DFT results

Crystal & Space group & Theory & Remark & Formation energy from the elements [eV per atom] \\
\hline
NbWSSe$_{3}$ & P3m1, #156 & r2SCAN & doubtful: it includes the strain energy of another functional's geometry & -0.81 \\
Mg2Cd2Se2TeS & P1 & PBEsol & - & -0.84 \\
Pb2Cd2S3Se & R-3m & PET-OMAD-S (machine-learned potential) & - & -0.52 \\
indium orthotantalate & C2/m, #12 & r2SCAN+rVV10 & - & -2.61 \\
CaMgAu2 & P4/mmm & PBEsol & - & -0.67 \\
I2SeSn3Te & Cm & PBEsol & - & -0.49 \\
Na$_{2}$CuAs & Cmcm, #63 & optB88-vdW & - & -0.43 \\
ZrCdGa2 & P4/mmm & RPA@r2SCAN & - & -0.41 \\
Ti$_{2}$WAl$_{5}$ & Pmm2, #25 & r2SCAN+rVV10 & - & -0.30 \\
Mo$_{2}$PtAg & Pmm2, #25 & LAK & doubtful: it includes the strain energy of another functional's geometry & 0.20 \\
NaSbTe$_{2}$ & R3m, #160 & PBEsol & - & -0.42 \\
barium fluorogermanate & R-3, #148 & PBEsol & - & -3.08 \\
In$_{3}$GaAs$_{2}$Bi$_{2}$ & Pmm2, #25 & r2SCAN & - & -0.18 \\
LaCoIn$_{5}$ & P4/mmm, #123 & PET-OMat-S (machine-learned potential) & - & -0.30 \\
CaIn$_{2}$SnO$_{6}$ & R3, #146 & MS-PBEl & doubtful: it includes the strain energy of another functional's geometry & -1.84 \\
SrAgO$_{2}$ & C2/m, #12 & MACE-MPA-0 (machine-learned potential) & - & -1.61 \\
Sc4SnC2Sb & P-6m2 & r2SCAN+D3(BJ)-ATM+SOC & doubtful: it includes the strain energy of another functional's geometry & -0.90 \\
Ti$_{2}$GeN & P6$_{3}$/mmc, #194 & TM & - & -1.32 \\
Ta$_{2}$Au & Fmmm, #69 & RPA@r2SCAN & - & -0.08 \\
AuZn$_{5}$ & P-62m, #189 & BEEF-vdW & - & -0.08 \\
MgZr3Ir2NiAl2 & Amm2 & HSE06 & doubtful: it relaxed to a cell whose proportions differ from the given one's by over 8% & -0.82 \\
Ga$_{2}$Al$_{2}$Te$_{5}$Se & Cm, #8 & HSE06+D3(BJ) & - & -0.48 \\
In$_{2}$SnSTe$_{2}$ & P3m1, #156 & SevenNet-0 (machine-learned potential) & - & -0.34 \\
Pt$_{4}$BP & P4/mmm, #123 & LDA & - & -0.25 \\
MAX-phase Hf$_{2}$AlC & - & PBEsol & - & -0.73 \\
Hf$_{2}$W$_{3}$Pt & R-3m, #166 & LDA & doubtful: it includes the strain energy of another functional's geometry & -0.28 \\
GaAlBAs3 & P3m1 & r2SCAN & - & -0.20 \\
Li3NbO4 & I-42m & HSE06 & - & -2.48 \\
YZn$_{2}$Al & R-3m, #166 & SCAN & - & -0.42 \\
YCoBN & P4/nmm, #129 & MACE-MPA-0 (machine-learned potential) & - & -1.15 \\
ordered Ca$_{0.5}$Sr$_{1.5}$Zn & P4mm, #99 & SevenNet-0 (machine-learned potential) & - & -0.15 \\
Ca$_{3}$SiS & Imma, #74 & PBEsol+D3(BJ) & - & -1.10 \\